According to r2SCAN, Hf2In2Ir2PdTiZn in Amm2 has a mean distance from Hf to its 13 nearest neighbours of 3.000 Å.
At the r2SCAN level, Cu2Hf5Pt2Zr3 in Cm shows a mean distance from Hf to its 13 nearest neighbours of 3.086 Å and a mean distance from Zr to its 13 nearest neighbours of 3.095 Å.